β-Si3N4 (0001) facet functionalized with NH2 at 6.0/nm² and NH at 6.0/nm², surface N atom (bonded to 2 Si, and to Hf of the adsorbate; 1.4 Å below the adsorbate-free surface's top heavy atom) beside the adsorbed product of the step Hf-N-H* + TiCl4 → Hf-N-TiCl3* + HCl (earlier: HfCl4 binds at N-H and loses Cl as HCl, then NH3 replaces the grafted group's Cl with NH2, releasing HCl (three times)), areal coverage of 0.67 per square nanometer / PBEsol ΔSCF on r2SCAN+rVV10 geometries (remark: its lab check passed, but had no case like this; the product may have lower forms) / N 1s binding energy (referenced to the vacuum level of the adsorbate-free surface, calibrated to one measured line): 399.95 eV / N 1s core-level shift with respect to the substrate line: -0.60 eV
clean (10-10)-oriented AlN surface, N atom (in C3H8N; bonded to 2 C, and to Al of the surface) of reacted Hf(NEtMe)4 (split into C9H24HfN3 (on Al and N) and C3H8N (on Al)), areal coverage of 0.59 per square nanometer / HSE06 ΔSCF on r2SCAN+rVV10 geometries (remark: its lab check passed, but had no case like this; other products may be lower) / N 1s binding energy (referenced to the vacuum level of the adsorbate-free surface, calibrated to one measured line): 402.71 eV / N 1s core-level shift with respect to the substrate line: 1.59 eV
hydroxylated (-111) facet of m-HfO2 bearing 2.3 terminal and 2.3 bridging OH groups plus 2.3 adsorbed H2O per nm², N atom (in C12H33HfN4; bonded to 2 C and Hf, and to Hf of the surface) of reacted Hf(NEtMe)4 (turned into C12H33HfN4 (with H from the slab, on Hf and O)), areal coverage of 0.76 per square nanometer / HSE06 ΔSCF on r2SCAN+rVV10 geometries (remark: its lab check passed, but had no case like this; other products may be lower) / N 1s binding energy (referenced to the vacuum level of the adsorbate-free surface, calibrated to one measured line): 402.70 eV
clean (10-10)-oriented GaN surface, surface N atom (bonded to 3 Ga, and to Al of the adsorbate; level with the adsorbate-free surface's top heavy atom) beside intact adsorbed AlMe2Cl, areal coverage of 1.01 per square nanometer / HSE06 ΔSCF on r2SCAN+rVV10 geometries (remark: its lab check passed, but had no case like this; at best metastable, as a reacted form is lower) / N 1s binding energy (referenced to the vacuum level of the adsorbate-free surface, calibrated to one measured line): 401.63 eV / N 1s core-level shift with respect to the substrate line: -0.15 eV